| crystal | symmetry | system | functional | remark | result |
|---|---|---|---|---|---|
| wurtzite AlN | P63mc | H on N's site, charge -1, 1 unpaired electron, H relaxed off the site, like an interstitial beside a vacancy, no free-carrier scattering, 1e20 defects/cm³, 300 K, relaxation-time approximation | PBEsol (partly with r2SCAN force constants) + T-matrix and Boltzmann transport | the same calculation in r2SCAN missed its lab check on dopants that give free carriers; the defect's scattering is probably a little low; leaves out scattering by the defect's spin or reorientation; the change in the bonds probably reaches beyond the atoms calculated; from a small supercell, whose images affect the defect strongly | 50% accumulation frequency of the lattice thermal conductivity 4.7 THz; MFP below which phonons contribute 50% of the lattice thermal conductivity 87 nm |
| ZB gallium monoarsenide | - | C_Ga, defects of charge +1 at 1×10²⁰ cm⁻³, 300 K, single-mode relaxation time approximation, no scattering by free electrons or holes | r2SCAN + T-matrix and Boltzmann transport | this method missed its lab check on dopants that give free carriers; the defect's scattering is probably a little low | 50% accumulation frequency of the lattice thermal conductivity 1.5 THz; MFP below which phonons contribute 50% of the lattice thermal conductivity 280 nm |
| wurtzite beryllium monoxide | P63mc, #186 | Li_i, defects of charge +1 at 1×10²⁰ cm⁻³, 300 K, single-mode relaxation time approximation, no scattering by free electrons or holes | HSE06 (partly with r2SCAN force constants) + T-matrix and Boltzmann transport | the same calculation in r2SCAN missed its lab check on dopants that give free carriers; the defect's scattering is probably a little low | 50% accumulation frequency of the lattice thermal conductivity 8.2 THz; MFP below which phonons contribute 50% of the lattice thermal conductivity 84 nm |
| zinc-blende indium monophosphide | F-43m, #216 | H_i, defects of charge +1 at 1×10²⁰ cm⁻³, 300 K, single-mode relaxation time approximation, no scattering by free electrons or holes | PBEsol (partly with r2SCAN force constants) + T-matrix and Boltzmann transport | the same calculation in r2SCAN missed its lab check on dopants that give free carriers; the defect's scattering is probably a little low; rough, as an atom is too loosely held to be harmonic | 50% accumulation frequency of the lattice thermal conductivity 1.6 THz; MFP below which phonons contribute 50% of the lattice thermal conductivity 150 nm |
| bixbyite In2O3 | Ia-3 | 300 K, relaxation-time approximation | HSE06 (partly with r2SCAN force constants) + Boltzmann transport (3- and 4-phonon and isotope scattering) | - | 10% accumulation frequency of the lattice thermal conductivity 0.46 THz; 50% accumulation frequency of the lattice thermal conductivity 1.6 THz; 90% accumulation frequency of the lattice thermal conductivity 4.0 THz |
| 4H-carborundum | - | La_C, 4H structure at 300 K, La displaced from the hexagonal carbon site on relaxation, defect charge -1, 1×10²⁰ defects per cm³, relaxation time approximation excluding scattering by free carriers | HSE06 (partly with r2SCAN force constants) + T-matrix and Boltzmann transport | the same calculation in r2SCAN missed its lab check on dopants that give free carriers; the defect's scattering is probably a little low; from a small supercell, whose images affect the defect strongly | 50% accumulation frequency of the lattice thermal conductivity 2.1 THz; MFP below which phonons contribute 50% of the lattice thermal conductivity 890 nm |
| magnesium monoxide | Fm-3m, #225 | vanadium incorporated on the magnesium sublattice, RTA at 300 K, 1×10^20 uncharged defects per cm³, each with 3 unpaired electrons | HSE06 (partly with r2SCAN force constants) + T-matrix and Boltzmann transport | the same calculation in r2SCAN missed its lab check; leaves out scattering by the defect's spin or reorientation | 50% accumulation frequency of the lattice thermal conductivity 6.1 THz; MFP below which phonons contribute 50% of the lattice thermal conductivity 36 nm |
| c-elemental silicon | - | Pt_Si, q = +1, S = 1/2, n_def = 1 × 10²⁰ cm⁻³, T = 300 K, RTA solution, no scattering by free electrons or holes | r2SCAN + T-matrix and Boltzmann transport | this method missed its lab check on dopants that give free carriers; leaves out scattering by the defect's spin or reorientation; rough, as its electronic state depends on the k-points | 50% accumulation frequency of the lattice thermal conductivity 4.0 THz; MFP below which phonons contribute 50% of the lattice thermal conductivity 56 nm |
| C | Fd-3m | N on C's site, charge +1, no free-carrier scattering, 1e20 defects/cm³, 300 K, relaxation-time approximation | PBEsol (partly with r2SCAN force constants) + T-matrix and Boltzmann transport | the same calculation in r2SCAN missed its lab check on dopants that give free carriers | 50% accumulation frequency of the lattice thermal conductivity 12 THz; MFP below which phonons contribute 50% of the lattice thermal conductivity 570 nm |
| zinc-blende Ge0.5Si0.5 | - | Er_Si, ordered approximant, charge state q = +1, with Er off-centering, 1 x 10^20 defects per cm³, RTA solution at T = 300 K, electron–phonon scattering not included | HSE06 (partly with r2SCAN force constants) + T-matrix and Boltzmann transport | the same calculation in r2SCAN missed its lab check on dopants that give free carriers; rough, as its electronic state depends on the k-points; the real, disordered material conducts heat much less well | 50% accumulation frequency of the lattice thermal conductivity 1.2 THz; MFP below which phonons contribute 50% of the lattice thermal conductivity 150 nm |
| α-Al2O3 | R-3c | N on O's site, charge -1, no free-carrier scattering, 1e20 defects/cm³, 300 K, relaxation-time approximation | PBEsol (partly with r2SCAN force constants) + T-matrix and Boltzmann transport | the same calculation in r2SCAN missed its lab check on dopants that give free carriers; the defect's scattering is probably a little low | 50% accumulation frequency of the lattice thermal conductivity 4.8 THz; MFP below which phonons contribute 50% of the lattice thermal conductivity 52 nm |
| cubic boron nitride | - | Fe_i, defects of charge +2 at 1×10²⁰ cm⁻³, 300 K, single-mode relaxation time approximation, no scattering by free electrons or holes | HSE06 (partly with r2SCAN force constants) + T-matrix and Boltzmann transport | the same calculation in r2SCAN missed its lab check on dopants that give free carriers; the defect's scattering is probably a little low; from a small supercell, whose images affect the defect strongly; rough, as a distortion around the defect is nearly unstable | 50% accumulation frequency of the lattice thermal conductivity 12 THz; MFP below which phonons contribute 50% of the lattice thermal conductivity 48 nm |
| IGZO | R3m, #160 | Mg_In, ordered cell, defect charge -1, defect density 1e20 cm⁻³, relaxation time approximation at 300 K, scattering by free carriers not included | HSE06 (partly with r2SCAN force constants) + T-matrix and Boltzmann transport | the same calculation in r2SCAN missed its lab check on dopants that give free carriers; the defect's scattering is probably a little low; the real, disordered material conducts heat much less well | 50% accumulation frequency of the lattice thermal conductivity 1.7 THz; MFP below which phonons contribute 50% of the lattice thermal conductivity 170 nm |
| zinc-blende aluminium arsenide | F-43m, #216 | Ta_Al, RTA at 300 K, 1×10^20 uncharged defects per cm³, each with 2 unpaired electrons | r2SCAN + T-matrix and Boltzmann transport | this method missed its lab check; leaves out scattering by the defect's spin or reorientation | 50% accumulation frequency of the lattice thermal conductivity 2.6 THz; MFP below which phonons contribute 50% of the lattice thermal conductivity 99 nm |
| β-gallium sesquioxide | - | As_O, threefold-coordinated O site with two tetrahedral Ga neighbors, -1 charge state, As displaced off-site, free-carrier scattering neglected, defect concentration 1×10²⁰ cm⁻³, T = 300 K, RTA | HSE06 (partly with r2SCAN force constants) + T-matrix and Boltzmann transport | the same calculation in r2SCAN missed its lab check on dopants that give free carriers; the defect's scattering is probably a little low | 50% accumulation frequency of the lattice thermal conductivity 2.0 THz; MFP below which phonons contribute 50% of the lattice thermal conductivity 74 nm |
| wurtzite gallium mononitride | - | Bi_Ga, neutral defects, 1 × 10²⁰ cm⁻³, 300 K, RTA | r2SCAN + T-matrix and Boltzmann transport | this method missed its lab check | 50% accumulation frequency of the lattice thermal conductivity 4.1 THz; MFP below which phonons contribute 50% of the lattice thermal conductivity 110 nm |
| cubic BAs | F-43m | Sn on As's site, charge -1, no free-carrier scattering, 1e20 defects/cm³, 300 K, relaxation-time approximation | PBEsol (partly with r2SCAN force constants) + T-matrix and Boltzmann transport | the same calculation in r2SCAN missed its lab check on dopants that give free carriers | 50% accumulation frequency of the lattice thermal conductivity 3.5 THz; MFP below which phonons contribute 50% of the lattice thermal conductivity 230 nm |
| rutile tin(IV) oxide | - | Li_Sn, defects of charge -3 at 1×10²⁰ cm⁻³, 300 K, single-mode relaxation time approximation, no scattering by free electrons or holes | HSE06 (partly with r2SCAN force constants) + T-matrix and Boltzmann transport | the same calculation in r2SCAN missed its lab check on dopants that give free carriers; the defect's scattering is probably a little low | 50% accumulation frequency of the lattice thermal conductivity 2.3 THz; MFP below which phonons contribute 50% of the lattice thermal conductivity 80 nm |
| zinc-blende CdTe | F-43m | 300 K, relaxation-time approximation | r2SCAN + Boltzmann transport (3- and 4-phonon and isotope scattering) | - | 10% accumulation frequency of the lattice thermal conductivity 0.27 THz; 50% accumulation frequency of the lattice thermal conductivity 0.74 THz; 90% accumulation frequency of the lattice thermal conductivity 1.7 THz |
| zinc-blende indium monoarsenide | - | Zr_In, defects of charge +1 at 1×10²⁰ cm⁻³, 300 K, single-mode relaxation time approximation, no scattering by free electrons or holes | PBEsol (partly with r2SCAN force constants) + T-matrix and Boltzmann transport | the same calculation in r2SCAN missed its lab check on dopants that give free carriers; the defect's scattering is probably a little low; the host's gap nearly or wholly closes in this functional | 50% accumulation frequency of the lattice thermal conductivity 0.88 THz; MFP below which phonons contribute 50% of the lattice thermal conductivity 240 nm |